{"compound": "Zn(C2H5)2 on F-precovered Mo(110) (10.7 F/nm²)", "system": "1.12 nm² surface supercell", "method": "rev-vdW-DF2", "remark": "the layer rearranges into a higher form than its reference, and a lower one may exist; an adsorbed state may be short-lived; the layer has a lower arrangement that the search missed", "nearest surface Mo distance from adsorbate Zn [Å]": 2.63, "nearest surface Mo distance from adsorbate C [Å]": 2.57, "r_max(Zn–C), adsorbate-internal bonds [Å]": 2.05, "C-C bond length of the adsorbed species [Å]": 1.53}